1. w-AlN, Al-site Y paired with interstitial N, charge 0, spin 1/2, about Cs symmetry, nucleus: N with 4 Al at 1.85 to 1.91 Å, 2.72 Å from the atom with the most spin, mean of 2 alike: DD-PBE0 on HSE06 geometries isotropic ¹⁴N hfcc 1.49 MHz, nitrogen-14 anisotropic hyperfine parameter (A∥ − a)/2 0.67 MHz, ¹⁴N nuclear quadrupole coupling constant -0.71 MHz, integrated spin magnetization in the atom's Voronoi volume 0.010 electrons